Simulation summary

Si vacancy on Si-terminated W5Si3-type W5Si3(110), top atoms rearranged into the most stable geometry found in the bulk-terminated surface cell; RPBE (remark: not checked against measurements); effective formation energy, measured from the perfectly stoichiometric bulk crystal at 300 °C 1.54 eV
a free-standing (-101) film of 5 cation layers cut from monoclinic (P21/c) ZrO2, bare; r²SCAN+rVV10 (remark: not checked against measurements); surface stress along the 5.23 Å cell edge (tensile positive) -3.05 N/m; surface stress σs perpendicular to the 5.23 Å cell vector (negative if compressive) 1.29 N/m; unsigned shear surface stress along the cell's 5.23 Å side 0.17 N/m
amorphous Al2O3 film with TiN(001) top and bottom electrodes and 5.2 × 10¹⁴ cm⁻² of extra oxygen, Ti atom (bonded to 4 N at 2.02 to 2.15 Å and 2 O at 2.03 to 2.22 Å; 2.2 Å from the defect's centre; in the electrode's outer plane) at an N vacancy (in the electrode's outer plane) in a stack; r²SCAN ΔSCF (remark: atoms' shifts narrowly missed their lab check; one small model of the interface; the stack has a lower, rebuilt form; includes a wider rearrangement of the stack; atoms move off their sites); ΔEB(Ti 2p) relative to the same atom in the defect-free system -0.05 eV
Si nitride Si-N scission by HCl (Si(OH)3-NHSiH3 cluster, aqueous phase), associative mechanism, 3 additional explicit waters, preformed etchant complex at 1 mol/L; B3LYP-D4/C-PCM (remark: this method missed its lab check; ωB97M-V's Si-N barriers are far below those from measured etch rates); Gibbs free energy at 25 °C of the upper point relative to the lower point (points taken from the ωB97M-V barrier) 64.2 kJ/mol